DFT results

Q: What does DFT-HSE06 give for the neutral point defect V_{Sb} in Ni9Si2Sb in P4/mmm, No. 123 (cell size N_atoms = 48)?
A: The density of states within about 0.4 eV of the Fermi level is 0.477 states/eV per atom.

Task: estimate the DFT-PBEsol result for the neutral point defect H_{i} in ordered Hf0.5Ti0.5Si2 in Pmma, No. 51 (cell size N_atoms = 48).
Answer: density of states within about 0.4 eV of the Fermi level 0.295 states/eV per atom

Task: estimate the DFT-HSE06 result for Sr2Pd4PSb3 in P-4m2, No. 115.
Answer: density of states within about 0.4 eV of the Fermi level 0.397 states/eV per atom

Q: What does HSE03 give for the neutral point defect Hf_{Zr} (site 2 of 4) in HfZr4Se7Te3 in P3m1, No. 156 (cell size N_atoms = 45)?
A: The density of states within about 0.4 eV of the Fermi level is 0.161 states/eV per atom.

Q: What does AM05 give for the point defect Li_{Au} in LaAuCuGa2 in Cmme, No. 67 (1/6 substitution)?
A: The density of states within about 0.4 eV of the Fermi level is 0.569 states/eV per atom.

Q: What does DFT-PBEsol give for cubic Laves phase HfFe2?
A: The density of states within about 0.4 eV of the Fermi level is 0.891 states/eV per atom, the spin polarisation near the Fermi level is -10.49 % and the largest spin moment on one atom is 1.750 μB.

Q: What does DFT-r2SCAN give for the point defect Si_{Ga} in MgGa in P-6m2, No. 187 (1/18 substitution) (remark: doubtful)?
A: The density of states within about 0.4 eV of the Fermi level is 0.320 states/eV per atom.

Task: estimate the DFT-PBEsol result for the neutral point defect La_{Tl} (next to 8 La and 2 Tl) in La5Tl3 in C2/c, No. 15 (cell size N_atoms = 32).
Answer: density of states within about 0.4 eV of the Fermi level 1.188 states/eV per atom

Q: What does BEEF-vdW give for a neutral Sc interstitial in Sc5CSe4 in I4/m (30-atom cell)?
A: The density of states within about 0.4 eV of the Fermi level is 0.500 states/eV per atom.

Q: What does DFT-HSE06 give for the point defect Hg_{Zn} in La2Ir4ZnGe3 in P-4m2, No. 115 (1/4 substitution)?
A: The density of states within about 0.4 eV of the Fermi level is 0.430 states/eV per atom.

Task: estimate the DFT-PBEsol result for NbRh in Pmma, No. 51.
Answer: density of states within about 0.4 eV of the Fermi level 0.878 states/eV per atom

Q: What does DFT-r2SCAN give for the neutral point defect V_{Cu} in ScCu4ZnAl2 in P4/mmm, No. 123 (cell size N_atoms = 32)?
A: The density of states within about 0.4 eV of the Fermi level is 0.348 states/eV per atom.

Q: What does DFT-HSE06 give for the neutral point defect V_{Fe} in Ta4FeP in P4/mcc, No. 124 (cell size N_atoms = 24)?
A: The density of states within about 0.4 eV of the Fermi level is 0.547 states/eV per atom.

Q: What does DFT-PBEsol give for PuO in R-3m, No. 166 (remark: doubtful)?
A: The density of states within about 0.4 eV of the Fermi level is 1.662 states/eV per atom.

Task: estimate the DFT-HSE06 result for CoNi2CuAl4 in R-3m, No. 166.
Answer: density of states within about 0.4 eV of the Fermi level 0.264 states/eV per atom

Task: estimate the HISS result for the point defect C_{N} (site 1 of 3) in HfNb2N3 in P-6m2, No. 187 (1/24 substitution).
Answer: density of states within about 0.4 eV of the Fermi level 0.223 states/eV per atom